Simulation summary

amorphous multicomponent oxide with In, Ga and Zn cations in a mole ratio of 1:1:2, Zn atom (bonded to 4 O at 1.87 to 2.07 Å), quenched sample no. 8, free of defects; r2SCAN with semicore states (remark: such values missed their lab check; a learned potential made the glass); ⁶⁷Zn NQCC (C_Q): -25.9 MHz
oxygen vacancy (V_O) close to the interface between amorphous HfO2 and amorphous SiO2 (model 2), 5.3 Å into the amorphous SiO2 from interface 1, total charge 0, reaction: Si-Si + HF → Si-F + H-Si; RPBE + transition-state theory with a kT/h prefactor (remark: one path at one site in one model; not checked against measurements); log10 kf (kf in s⁻¹, ZPE-corrected) at 125 °C: -0.8; log10 kf (kf in s⁻¹, ZPE-corrected) at 400 °C: 5.0; log10 of the ZPE-corrected reverse rate constant in s⁻¹ at 125 °C: -22.6; log10 of the ZPE-corrected reverse rate constant in s⁻¹ at 400 °C: -7.9
Mo3Al (Pm-3n), Co migration by the vacancy mechanism, on Mo's site, paired with a vacancy of Mo, rich limits set by the pure elements or spontaneous vacancies, ignoring other compounds; PBEsol on r2SCAN geometries (remark: the same calculation in r2SCAN missed its lab check; an upper bound; diffusion in real samples may be far faster); activation energy for diffusion including vacancy formation in the molybdenum-rich limit: 5.87 eV; activation energy for diffusion including vacancy formation in the aluminum-rich limit: 5.55 eV
La-doped antipolar orthorhombic Pbca HfO2 with 6.25% La on the cation sites and 1.56% charge-compensating O vacancies on the O sites, on a (111) polar-phase template at +2% epitaxial strain, in its own energetically favored orientation, one Hf30La2O63 quasirandom configuration; DFT-LDA (remark: not checked against measurements); minimum pseudocubic lattice parameter: 5.048 Å; median of the three pseudocubic lattice parameters: 5.065 Å; longest pseudocubic lattice parameter: 5.237 Å
Ge(100)-(2×1), with one OH and one H on each dimer, and every OH on the same side of the row, reaction O-H* + Si2Cl6 → O-Si(SiCl3)Cl2* + HCl (first ligand exchange; SiCl3 = trichlorosilyl), 1.28 nm² cell; transition-state theory on RPBE//r2SCAN+rVV10 (remark: r2SCAN+rVV10 missed its lab check on barriers; a barrierless path may exist; a lower path may exist; this method's largest rise lies between other states); log rate (base 10, s⁻¹ per free site) with the gas at 1 Torr as the initial state, at 100 °C: -10.7; log rate (base 10, s⁻¹ per free site) with the gas at 1 Torr as the initial state, at 200 °C: -8.6; log rate (base 10, s⁻¹ per free site) with the gas at 1 Torr as the initial state, at 300 °C: -7.2; log rate (base 10, s⁻¹ per free site) with the gas at 1 Torr as the initial state, at 400 °C: -6.1
tetragonal (P42/nmc) ZrO2 with Ca on 6.25% of the cation sites and compensating vacancies on 3.12% of the O sites, clamped to the polar phase's (111) plane at +2% biaxial strain, in its own lowest orientation, one quasi-random Zr30Ca2O62 cell; r2SCAN meta-GGA (remark: the same calculation in r2SCAN+rVV10 missed its lab check; the tetragonal cell is distorted, and is tetragonal only on average); energy relative to the monoclinic film: -39.8 meV per formula unit
fluorinated m-HfO2(-111) slab with 18.3 F atoms per nm² of surface, Al atom (bonded to 3 Cl, and to F of the surface) of intact adsorbed AlCl3, coverage 0.76 × 10¹⁴ cm⁻²; HSE06 ΔSCF on r2SCAN+rVV10 geometries (remark: its lab check passed, but had no case like this; the surface is metastable, as it has a lower form; its calibration, in a metal, may not carry over; a bond of the surface opens); Al 2p3/2 BE (vs. E_vac of the adsorbate-free surface, one-point calibration to experiment): 82.21 eV
protonolysis reaction MoO2(OH)Cl(g) + H2O(g) → MoO2(OH)2(g) + HCl(g); transition-state theory with Eckart tunneling on ωB97M-V//ωB97X-D3(BJ) (remark: this method missed its lab check on rates); log₁₀ reaction probability per collision (100 °C, high-pressure limit): -10.8; log₁₀ reaction probability per collision (200 °C, high-pressure limit): -9.5; log₁₀ reaction probability per collision (300 °C, high-pressure limit): -8.6; log₁₀ reaction probability per collision (400 °C, high-pressure limit): -8.0
HfZrO4 (Pc), Fe on Hf's site, polar orthorhombic phase, Hf and Zr in alternate (001) planes, charge +1, spin 5/2, about C1 symmetry; PBEsol on HSE06 geometries (remark: a lower, rearranged state exists; not a gapped ground state in this method); spin population summed over all Fe atoms: 3.25 electrons; spin population summed over all Hf atoms: 0.01 electrons; spin population summed over all O atoms: 1.73 electrons; spin population summed over all Zr atoms: 0.02 electrons
near-interface Ta_Al in an a-Al2O3/a-InGa3Zn2O8 stack, 0.1 Å into the amorphous InGa3Zn2O8 from interface 1, at a site bonded to 5 O, Fermi level at the VBM of amorphous InGa3Zn2O8, against bcc Ta and fcc Al; HISS (remark: one site in one model; a hybrid's energy for a metal is a doubtful reference; not checked against measurements); defect formation energy in charge state +2: -5.61 eV
single antimony adatom at an A-type step, with its square microfacet, on Rh(111); transition-state theory on r2SCAN+rVV10 with PBEsol's prefactor (remark: this method missed its lab check on barriers; the slab's magnetism may be an artefact); single-path rate of terrace migration by hopping at 25 °C: 2.1e+08 s⁻¹; single-path rate of terrace migration by hopping at 100 °C: 1.3e+09 s⁻¹; single-path rate of terrace migration by hopping at 250 °C: 1.1e+10 s⁻¹; single-path rate of terrace migration by hopping at 400 °C: 3.4e+10 s⁻¹
amorphous multicomponent oxide with In, Ga and Zn cations in a mole ratio of 1:3:6, Ga atom (bonded to 4 O; 3.34 Å from the defect) at an O vacancy (charge +2; the missing O was bonded to 1 In and 3 Zn; nearest metals Zn at 2.0 Å, Zn at 2.0 Å, In at 2.4 Å, Zn at 2.5 Å and Zn at 2.9 Å); LAK on r2SCAN geometries (remark: such values missed their lab check; a learned potential made the glass); ⁷¹Ga quadrupolar coupling constant C_Q: -16.2 MHz